Simulation summary

GaAlN2 (#156), P3m1 ordering, 12% unlike pairs by GGA-PBE -> atomic volume 11.2 A^3/atom